Calculated properties

[PET-OMat-S (machine-learned potential)] Al3As2Sb [No. 8], neutral Sb_Al defect (next to 3 As and 1 Sb), 30-atom supercell, elemental reference states: defect formation energy = 1.98 eV
[LAK] CsCl-type IrAl, neutral Al_Ir defect, in the aluminum-rich limit, using a cell of 32 atoms (remark: doubtful: it includes the strain energy of another functional's geometry): defect formation energy = 0.01 eV